Calculated properties

r²SCAN gives the (10-10) surface of PbInGe4N7 (P31c, No. 159) a surface energy per unit area of 1.7 J m⁻².